Calculated properties

compound; space group; case; method; remark; result; experiment
InCl; Cmcm; (001) surface, 11.3 Å film; HSE06@PBE; -; EA 3.10 eV; -
Ga4B2Sb5P; P1; -; r2SCAN; doubtful: the gap is so narrow that the bands may be inverted; directionally averaged hole effective mass (harmonic mean) 0.124 m₀; -
Sc2GaN3(10-10); P-3m1; 8.1 Å film; PBEsol; -; "average distance from each atom to its closest neighbor 2.018 Å; slab thickness between the outermost nuclei 7.044 Å; minimum nearest-neighbour distance 1.898 Å"; -
ZnPb; Pm-3m; Cd substituting for Zn, 1 in 16; r2SCAN; -; "lattice parameter a 3.623 Å; average bond length at the dopant site (8 nearest neighbors) 3.237 Å; atomic volume change ΔΩ/Ω_0 1.040 %"; -
MnFe2Si; Fm-3m; (110) surface, 7.7 Å film; LDA; -; magnetic moment 0.51 μB/atom; -
TaNbC2; P4/mmm; -; PBEsol; -; "lattice parameter a 3.142 Å; cell parameter along the c axis 4.443 Å"; -
LaAuAl3; I4mm; -; r2SCAN; -; density of states within about 0.2 eV of the Fermi energy 0.238 states/eV per atom; -
Hf2ZrS6; C2/m; sheet, 2 layers; PBE; -; ionization energy 6.53 eV; -
PtPdGeSi; Pm; iridium-for-platinum substitution (site 2 of 2), 1 in 8; PBEsol; -; density of states within about 0.4 eV of the Fermi energy 0.260 states/eV per atom; -
MgAl3B8; Pmmm; -; PBEsol; -; density of states within about 0.4 eV of the Fermi energy 0.102 states/eV per atom; -
B2 NiMn; Pm-3m; -; PBEsol; -; magnetic moment 2.16 μB/atom; -
HfZrTiSe6; R3; sheet, 1 layer; PBE+D3(BJ); -; EA 5.23 eV; -
β-Ge3N4; P63/m; (0001) surface, 7.8 Å film; PBE; -; EA 5.23 eV; -
ordered Al0.5Ga0.5N(11-20); P3m1; 7.9 Å film; PBEsol; -; "average distance from each atom to its closest neighbor 1.861 Å; slab thickness between the outermost nuclei 6.399 Å; minimum nearest-neighbour distance 1.796 Å"; -
BaPd2As2; P2/m; neutral missing barium atom, 30-atom cell, from the pure elements; PBE; doubtful: it includes the strain energy of another functional's geometry; E_form 3.39 eV; -
SrCd2P2; -; (0001) film, about 15 Å thick (on the ordered crystal's own axes), with Zn for the outermost Cd; PBE; -; ionization energy 4.94 eV; -
CsRbGa2S4; C2; -; PBE; without LO-TO splitting; highest optical phonon frequency at Γ 384 cm-1; -
anatase-type IrO2; -; neutral iridium self-interstitial, 30-atom cell; r2SCAN; -; density of states within about 0.4 eV of the Fermi energy 0.421 states/eV per atom; -
CsNbWO6; Imma; neutral O vacancy (next to 2 Nb), 36-atom cell; vdW-DF-cx; -; largest atomic spin magnetic moment 0.363 μB; -
rock salt MgO; -; -; HSE06@PBE; -; calculated lowest direct band-gap energy E_dir 6.630 eV; band gap 8.0 eV (NaCl type)
Sc2MnSe4; I41/amd; antimony-for-manganese substitution, 1 in 4; LDA; doubtful: the moment doesn't fit the electron count, so bands are partly filled on this k-mesh; "cell spin magnetic moment 14.34 μB; largest atomic spin magnetic moment 4.307 μB"; -
gamma-MoNi3(100); -; 6.4 Å film; r2SCAN; -; work function Φ 5.00 eV; -
ordered Zn0.25Cd0.75Se; I-42m; isolated sheet, 3 layers; PBE+D3(BJ); -; "average distance from each atom to its closest neighbor 2.622 Å; thickness d from the bottommost to the topmost atom 12.59 Å; mean interlayer spacing ⟨d⟩ 4.790 Å"; -
IrPt2PdSi4; Pm; neutral missing silicon atom (site 1 of 4), 32-atom cell; PBE; -; "mean outward NN displacement Δr around the defect 0.007 Å; maximum host-atom displacement Δr_max 0.112 Å"; -
CuCo2BiO4; P-1; -; r2SCAN+rVV10; doubtful; density of states within about 0.4 eV of the Fermi energy 0.238 states/eV per atom; -
ScTaGe4(110); F222; 8.9 Å film; PBE; -; work function Φ 3.85 eV; -
LaRhSi3(100); I4mm; 8.5 Å film; PBEsol; -; surface energy per unit area 1.34 J/m^2; -
HfTiO4; P-421m; (100) surface, 4.8 Å film; PBE; -; surface energy per unit area 0.82 J/m^2; -
face-centered cubic Au(001); -; 4.1 Å film; optB88-vdW; -; work function Φ 5.61 eV; work function 5.47 eV (fcc, single crystal, (001) face)
Nb2GeS(010); Imm2; 6.9 Å film; PBEsol; -; work function Φ 4.51 eV; -
NiAs-type CrSb; P63/mmc; (11-20) surface, 4.0 Å film; PBE; -; magnetic moment 1.50 μB/atom; -
WVS4; C2/m; isolated sheet, 1 layer; PBE+D3(BJ); -; work function Φ 5.84 eV; -